r²SCAN gives In5P3S3 [Cm] (temperature: 300) a largest eigenvalue of κ_lat (r2SCAN, phonon BTE, T = 300 K) of 10.38 W/m·K, an isotopically pure average lattice thermal conductivity at 300 K (r2SCAN, BTE) of 9.59 W/m·K, a four-phonon contribution to the total scattering rate of heat-carrying phonons at 300 K (BTE, r2SCAN) of 10.4 %, a MFP below which phonons contribute 50% of κ_lat at 300 K (r²SCAN, BTE) of 234.0 nm, a r2SCAN phonon thermal conductivity in the a direction at 300 K from Boltzmann transport theory of 10.15 W/m·K and a r2SCAN lattice thermal conductivity κL in the b direction at 300 K from the phonon Boltzmann equation of 8.20 W/m·K.

HSE06+D3 predicts that Sn2Te3 [R-3m] has a volume per atom of 29.4 Å³ per atom.

r2SCAN+rVV10 gives ordered AlTe0.5Se0.5 [R3m] a density of 3.85 g/cc, a formation energy ΔEcp relative to the most competing phases of 50 meV atom⁻¹ and a cohesive energy of the solid of 3.77 eV atom⁻¹.

Boltzmann equation in r2SCAN predicts that Y3RuO7 [C2221] (remark: without scattering by spins) has a max-to-min anisotropy ratio of the phonon thermal conductivity at 300 K from r²SCAN BTE calculations of 1.65, a lattice thermal conductivity along the least conductive direction at 300 K (BTE, r2SCAN) of 1.87 W/m·K and a κl,avg at T = 300 K (r²SCAN) of 2.29 W/m·K.